We ran LAK on r2SCAN geometries on an In atom (bonded to 5 O; 3.38 Å from the defect) at interstitial H (charge -1; as a hydroxyl; nearest metals In at 2.4 Å, In at 2.6 Å, Zn at 2.6 Å, In at 2.6 Å and In at 3.3 Å) in amorphous In-Ga-Zn oxide (In:Ga:Zn = 2:1:1) (remark: such values missed their lab check, which had only other elements; a learned potential made the glass; it may ionize in a larger cell; metals trap two of the electrons, and in HSE06 such forms are almost never as stable as charge +1) and found that its quadrupole coupling C_Q of ¹¹⁵In is 195 MHz.
We ran HSE06 on r2SCAN geometries on an In atom (bonded to 5 O; 2.94 Å from the defect) at interstitial H (charge +1; as a hydroxyl; nearest metals Zn at 2.2 Å, Zn at 2.4 Å, Zn at 2.7 Å, In at 2.7 Å and In at 2.9 Å) in InGaZnO4 in the amorphous state (remark: such values missed their lab check, which had only other elements; a learned potential made the glass; the sign means little, as η is near 1) and found that its quadrupole coupling C_Q of ¹¹⁵In is 232 MHz.
When an In atom (with a share of the trapped electrons; neighbours O at 2.16, 2.16 and 2.28 Å; nearest metal Zn at 2.73 Å; 3.01 Å from the defect) at interstitial H (charge -1; as a hydroxyl; nearest metals In at 2.6 Å, Zn at 2.7 Å, In at 2.8 Å, Zn at 2.8 Å and Zn at 2.9 Å) in amorphous In-Zn oxide (In:Zn = 1:2) is calculated with LAK on r2SCAN geometries (remark: such values missed their lab check, which had only other elements; a learned potential made the glass; metals trap two of the electrons, and in HSE06 such forms are almost never as stable as charge +1; includes a lasting rearrangement of the glass; the sign means little, as η is near 1), the quadrupole coupling C_Q of ¹¹⁵In is 303 MHz and the field-gradient asymmetry η is 0.91.
When an In atom (with a share of the trapped electrons; neighbours O at 2.08, 2.19, 2.20 and 2.34 Å; nearest metal In at 2.81 Å; 2.25 Å from the defect) at an O vacancy (charge 0; the missing O was bonded to 4 In; nearest metals In at 2.2 Å, In at 2.2 Å, In at 2.4 Å, In at 2.4 Å and In at 3.1 Å) in amorphous In-Ga-Zn-O (In:Ga:Zn = 4:2:3) is calculated with LAK on r2SCAN geometries (remark: such values missed their lab check, which had only other elements; a learned potential made the glass), the quadrupole coupling C_Q of ¹¹⁵In is -309 MHz and the field-gradient asymmetry η is 0.84.
When an In atom (bonded to 6 O; 3.87 Å from the defect) at an O vacancy holding one H (charge +1; as H on metal; the missing O was bonded to 4 In; nearest metals In at 2.2 Å, In at 2.3 Å, In at 2.5 Å, In at 2.7 Å and Zn at 2.9 Å) in amorphous ternary oxide containing indium and zinc in a mole ratio of 5 to 1 is calculated with HSE06 on r2SCAN geometries (remark: such values missed their lab check, which had only other elements; a learned potential made the glass; the sign means little, as η is near 1), the quadrupole coupling C_Q of ¹¹⁵In is -231 MHz.
We ran r2SCAN on an In atom (bonded to 6 O; 3.51 Å from the defect) at interstitial H (charge +1; as a hydroxyl; nearest metals In at 2.5 Å, In at 2.7 Å, Zn at 2.8 Å, In at 2.9 Å and In at 3.0 Å) in amorphous In-Ga-Zn-O (In:Ga:Zn = 5:1:3) (remark: such values missed their lab check, which had only other elements; a learned potential made the glass) and found that its quadrupole coupling C_Q of ¹¹⁵In is -177 MHz and its field-gradient asymmetry η is 0.14.
We ran HSE06 on r2SCAN geometries on an In atom (bonded to 5 O; 2.86 Å from the defect) at interstitial H (charge +1; as a hydroxyl; nearest metals Zn at 2.3 Å, Zn at 2.3 Å, In at 2.6 Å, In at 2.9 Å and In at 3.0 Å) in amorphous In-Ga-Zn oxide (In:Ga:Zn = 3:1:2) (remark: such values missed their lab check, which had only other elements; a learned potential made the glass) and found that its quadrupole coupling C_Q of ¹¹⁵In is -253 MHz.
When an In atom (neighbours O at 2.12, 2.12, 2.14, 2.16, 2.29 and 2.36 Å; nearest metal Ga at 3.05 Å; 3.98 Å from the defect) at an O vacancy (charge +2; the missing O was bonded to 2 In and 2 Ga; nearest metals In at 2.2 Å, Ga at 2.4 Å, In at 2.5 Å, Ga at 2.6 Å and Ga at 3.4 Å) in amorphous ternary oxide containing indium and gallium in a mole ratio of 3 to 1 is calculated with r2SCAN (remark: such values missed their lab check, which had only other elements; a learned potential made the glass; includes a lasting rearrangement of the glass), the quadrupole coupling C_Q of ¹¹⁵In is -164 MHz and the field-gradient asymmetry η is 0.88.
When an In atom (bonded to 5 O; 3.43 Å from the defect) at an O vacancy (charge +2; the missing O was bonded to 2 In and 1 Ga; nearest metals Ga at 2.5 Å, In at 2.5 Å, In at 2.6 Å, Ga at 2.7 Å and In at 3.4 Å) in amorphous ternary oxide containing indium and gallium in a mole ratio of 1 to 1 is calculated with HSE06 on r2SCAN geometries (remark: such values missed their lab check, which had only other elements; a learned potential made the glass), the quadrupole coupling C_Q of ¹¹⁵In is 214 MHz.
We ran HSE06 on r2SCAN geometries on an In atom (bonded to 5 O at 2.06 to 2.24 Å) in amorphous In-Ga-Zn-O (In:Ga:Zn = 10:1:1) (pristine structure from quench run 3) (remark: such values missed their lab check, which had only other elements; a learned potential made the glass) and found that its quadrupole coupling C_Q of ¹¹⁵In is -268 MHz.
When an In atom (bonded to 6 O at 2.10 to 2.55 Å) in amorphous In-Ga-Zn oxide (In:Ga:Zn = 5:1:6) (defect-free, quenched sample 1) is calculated with r2SCAN with semicore states (remark: such values missed their lab check, which had only other elements; a learned potential made the glass), the quadrupole coupling C_Q of ¹¹⁵In is -247 MHz.
We ran HSE06 on r2SCAN geometries on an In atom (bonded to 5 O at 2.08 to 2.21 Å) in amorphous In-Ga-Zn-O (In:Ga:Zn = 3:1:1) (pristine structure from quench run 1) (remark: such values missed their lab check, which had only other elements; a learned potential made the glass) and found that its quadrupole coupling C_Q of ¹¹⁵In is 175 MHz.
When an In atom (bonded to 5 O at 2.07 to 2.38 Å) in amorphous In2O3 (defect-free, quenched sample 4) is calculated with LAK on r2SCAN geometries (remark: such values missed their lab check, which had only other elements; a learned potential made the glass), the quadrupole coupling C_Q of ¹¹⁵In is 266 MHz.
We ran LAK on r2SCAN geometries on an In atom (bonded to 6 O; 2.62 Å from the defect) at interstitial H (charge +1; as a hydroxyl; nearest metals In at 2.6 Å, In at 2.6 Å, In at 2.9 Å, In at 3.2 Å and Ga at 3.4 Å) in amorphous ternary oxide containing indium and gallium in a mole ratio of 2 to 1 (remark: such values missed their lab check, which had only other elements; a learned potential made the glass) and found that its quadrupole coupling C_Q of ¹¹⁵In is -129 MHz.
When an In atom (bonded to 5 O at 2.07 to 2.18 Å) in amorphous In-Ga-Zn-O (In:Ga:Zn = 2:2:1) (pristine structure from quench run 6) is calculated with r2SCAN (remark: such values missed their lab check, which had only other elements; a learned potential made the glass), the quadrupole coupling C_Q of ¹¹⁵In is 250 MHz and the field-gradient asymmetry η is 0.54.
When an In atom (bonded to 6 O; 3.24 Å from the defect) at interstitial H (charge -1; as H on metal; nearest metals Zn at 1.6 Å, Zn at 1.8 Å, In at 2.6 Å, In at 2.8 Å and Zn at 3.2 Å) in amorphous ternary oxide containing indium and zinc in a mole ratio of 1 to 1 is calculated with HSE06 on r2SCAN geometries (remark: such values missed their lab check, which had only other elements; a learned potential made the glass; usually not the lowest form at this charge; includes a lasting rearrangement of the glass), the quadrupole coupling C_Q of ¹¹⁵In is 269 MHz.